1. Al₃Ga₅Ca₂ [P-4m2, tetragonal]: r²SCAN E_form -0.34 eV per atom
2. GaFeNd₃Se₇ [P6₃, hexagonal]: r²SCAN E_form -1.59 eV per atom
3. Sc4AuGa3 [Pmm2]: r²SCAN E_form -0.71 eV per atom
4. K₃CsI₄ [P2/c, monoclinic]: r2SCAN+rVV10 E_form -1.70 eV per atom
5. Ti₆NiN₄ [Cmcm, orthorhombic]: r²SCAN E_form -1.57 eV per atom
6. Cu₄SrBa₃ [P3m1, trigonal]: r2SCAN+rVV10 E_form -0.02 eV per atom
7. HoTlS₂ [R-3m, rhombohedral]: r2SCAN+rVV10 E_form -1.74 eV per atom
8. Au₉Pt₂Pd [P4/mmm, tetragonal]: r²SCAN E_form -0.01 eV per atom
9. Sn₆Ni₄Sc [I-42m, tetragonal]: r²SCAN E_form -0.19 eV per atom
10. Zn₃Cr₄V₂C₃ [C2/c, monoclinic]: r²SCAN E_form -0.13 eV per atom
11. Mg₂₃La₆As [Fm-3m, cubic]: r²SCAN E_form -0.25 eV per atom
12. Ba3Zn11 [Immm]: r²SCAN E_form -0.16 eV per atom
13. SnMgLi₂Br₆ [R3, rhombohedral]: r2SCAN+rVV10 E_form -1.41 eV per atom
14. PdHg₂Cs₂Cl₈ [C2/m, monoclinic]: r2SCAN+rVV10 E_form -1.34 eV per atom
15. KTmMgBr6 [P-31c]: r2SCAN+rVV10 E_form -1.96 eV per atom
16. In₃Mg₄ [P6₃/m, hexagonal]: r²SCAN E_form -0.09 eV per atom
17. Sr2RuTaO6 [C2/m]: r²SCAN E_form -2.75 eV per atom
18. Rh₂TiZr₃ [P4mm, tetragonal]: r²SCAN E_form -0.58 eV per atom
19. PdSr₃Ba₆ [R-3m, rhombohedral]: r²SCAN E_form -0.17 eV per atom
20. Y5Fe2Bi [I4/mcm]: r²SCAN E_form -0.24 eV per atom
21. CoZrSc [Cm, monoclinic]: r²SCAN E_form -0.11 eV per atom
22. Al₂Au₂Y [P4/nmm, tetragonal]: r²SCAN E_form -0.79 eV per atom
23. Ti2NbRu3 [P4/mmm]: r²SCAN E_form -0.65 eV per atom
24. Pu₃CaK₄O₁₂ [Im-3m, cubic]: r2SCAN+U E_form -2.63 eV per atom
25. In₂PtZr [Cmcm, orthorhombic]: r²SCAN E_form -0.60 eV per atom
26. CuP2S6 [C2/c]: r²SCAN E_form -0.17 eV per atom
27. Ag₂Pt₇Y₃ [R-3m, rhombohedral]: r²SCAN E_form -0.86 eV per atom
28. Mo₁₂Zn₁₁CuO₄₈ [P1, triclinic]: r2SCAN+U E_form -1.86 eV per atom
29. PuTl₃F₇ [Cm, monoclinic]: r²SCAN E_form -2.83 eV per atom
30. ScAgAu3 [Cm]: r²SCAN E_form -0.53 eV per atom
31. RuNiSr₂O₆ [Fm-3m, cubic]: r2SCAN+U E_form -2.08 eV per atom
32. ZnAcI [P-3m1, trigonal]: r2SCAN+rVV10 E_form -1.02 eV per atom